The reaction HfCp2Cl2 → Hf(C5H5)2Cl* + Cl* (opening one of the surface's Si-Si bonds; HfCp2Cl2 = dichlorobis(cyclopentadienyl)hafnium) on Si(100)-2×1:H, with a single H on every dimer atom (1.18 nm² supercell) was studied in rev-vdW-DF2//r2SCAN+rVV10 (remark: r2SCAN+rVV10 missed its lab check on barriers; a lower path may exist; the saddle may be that of another motion), where its transition-state energy relative to the adsorbed state equals 2.06 eV and its TS energy relative to separated reactants equals 1.53 eV.
Within ωB97M-V//r2SCAN+rVV10, the ligand transfer F* + Al(CH3)3 → CH3* + AlF(CH3)2, which hands CH3 to a top Hf atom (originally bonded to 5 F and 3 O) on fluorinated m-HfO2(-111) with 18.3 F/nm² (1.31 nm² surface cell) (remark: r2SCAN+rVV10 missed its lab check on barriers; a higher saddle may lie on the way; the starting site has a lower form; the surface is metastable, as it has a lower form) is found to have an intrinsic barrier from the adsorbed state of 0.36 eV, a TS energy relative to separated reactants of -0.45 eV, a reverse barrier height referenced to the adsorbed products of 0.76 eV and an E_a,overall (largest rise from any state to a later one, incl. desorption) of 1.39 eV.
Within ωB97M-V//r2SCAN+rVV10, the reaction O-Hf(C5H5)(NMe2)2* + HCOOH → O-Hf(C5H5)(NMe2)(O2CH)* + HNMe2 (co-reactant's ligand exchange; following O-H* + HfCp(NMe2)3 → O-Hf(C5H5)(NMe2)2* + HNMe2; the grafted Hf is bonded to one O of the surface) on α-cristobalite SiO2(101) surface with a single-silanol density of 4.9 nm⁻² (1.63 nm² surface cell) (remark: r2SCAN+rVV10 missed its lab check on barriers) is found to have a forward reaction barrier from the adsorbed state of 0.08 eV, a transition state energy with respect to the isolated reactants of -0.34 eV, an E_b,rev referenced to the adsorbed products of 1.12 eV and an E_a,overall incl. desorption (largest energy increase from any state to a later one) of 0.66 eV.
Within optB88-vdW//r2SCAN+rVV10, the reaction HfCp(NMe2)3 → C11H22HfN3* + H* (by C-H scission; HfCp(NMe2)3 = (cyclopentadienyl)tris(dimethylamido)hafnium) at a full inhibitor layer of CF3COOH (bound by CF3COOH → C2O2F3* + ½ H2; 6.3 per nm²), less one molecule per cell, on bare Ru(0001) (1.57 nm² cell) (remark: not checked against measurements; the adsorbed precursor is ionized, so this holds only at about one per cell) is found to have a transition-state energy relative to the adsorbed state of 1.77 eV.
The etch step (*N)2(*NH)SiF + CHF3(g) → (*N)2SiF2 + *NH(CHF2) (CHF3 breaking the Si-N back bond (to *NH)) on β-Si3N4(0001) with a NH2 coverage of 6.0 nm⁻² and a NH coverage of 6.0 nm⁻² (1.50 nm² surface cell) was studied in r2SCAN+rVV10 (remark: this method missed its lab check on barriers), where its intrinsic barrier from the adsorbed state equals 4.41 eV, its TS energy relative to separated reactants equals 4.02 eV, its reverse activation energy equals 1.33 eV and its effective activation energy E_a,eff (largest uphill climb from any state to a later one) equals 4.41 eV.
The reaction H2 → H* + H* on bare Cu(100) surface (1.01 nm² supercell) was studied in RPBE//r2SCAN+rVV10 (remark: r2SCAN+rVV10 missed its lab check on barriers), where its transition-state energy relative to the adsorbed state equals 0.43 eV and its TS energy relative to separated reactants equals 0.69 eV.
The reaction P(SiH3)3(g) + Cl* → P(SiH3)2* + SiH3Cl(g) (exchange with a surface group; the two bonds swap partners) at a surface Ge atom next to Si on Cl-covered Si(001)-2×1 (2.36 nm² cell) was studied in ωB97M-V//r2SCAN+rVV10 (remark: not checked against measurements), where its forward reaction barrier from the adsorbed state equals 0.86 eV, its transition state energy with respect to the isolated reactants equals 0.47 eV and its E_b,rev referenced to the adsorbed products equals 0.79 eV.
Within rev-vdW-DF2//r2SCAN+rVV10, the reaction Ru(dmbd)(CO)3 → Ru(CO)3* + dmbd* (Ru(dmbd)(CO)3 = tricarbonyl(2,3-dimethylbutadiene)ruthenium) at a full inhibitor layer of acetic acid (bound by AcOH → C2H3O2* + ½ H2; 5.6 per nm²) on bare TiN(100) (1.78 nm² cell) (remark: not checked against measurements; from a constrained structure, not a true saddle; its electronic state is in doubt) is found to have a transition-state energy relative to the adsorbed state of 4.47 eV.
Within RPBE//r2SCAN+rVV10, the reaction Cl* + H* → HCl(g) (recombinative desorption) with one atom from each of two neighbouring top atoms that aren't dimerised (GeH-Cl and SnH-H) on otherwise H-passivated Ge(001)-2×1 surface (2.56 nm² surface cell) (remark: r2SCAN+rVV10 missed its lab check on barriers; a lower path may exist) is found to have an E_act of 1.32 eV and an E_b,rev referenced to the adsorbed products of 1.41 eV.
Within r2SCAN+rVV10, the reaction O-H* + ZnMe2 → O-ZnMe* + CH4 (first ligand exchange) on hydroxylated β-Ga2O3(010) surface (5.8 terminal OH nm⁻², 5.8 bridging OH nm⁻²) (1.37 nm² surface cell) (remark: this method missed its lab check on barriers) is found to have a forward reaction barrier from the adsorbed state of 0.33 eV, a transition state energy with respect to the isolated reactants of -0.47 eV, an E_b,rev referenced to the adsorbed products of 1.69 eV and an E_a,overall incl. desorption (largest energy increase from any state to a later one) of 0.33 eV.
The etch step CF3I(g) → CF3 (on 1 O and 1 Zr) + I (on 2 Zr) (CF3I breaking its C-I bond) on bare (-111) surface of monoclinic ZrO2 (1.33 nm² surface cell) was studied in RPBE//r2SCAN+rVV10 (remark: not checked against measurements), where its ΔE‡ relative to the adsorbed reactants equals 2.02 eV, its barrier height relative to the separated reactants equals 2.32 eV, its reverse activation energy equals 3.70 eV and its largest energy rise from any state to a later one on the reaction profile (overall barrier) equals 2.32 eV.
The reaction N-H* + Ge2H6 → N-GeH2(GeH3)* + H2 on amorphous Si2N2O substrate exposing 1.7 NH2, 3.4 OH and 3.4 NH sites per square nanometer (1.18 nm² supercell) was studied in r2SCAN+rVV10 (remark: this method missed its lab check on barriers; its edge-sharing tetrahedra may be unusually reactive; one patch of a glass that a learned potential made; the slab has a lower form), where its transition-state energy relative to the adsorbed state equals 1.83 eV and its TS energy relative to separated reactants equals 1.36 eV.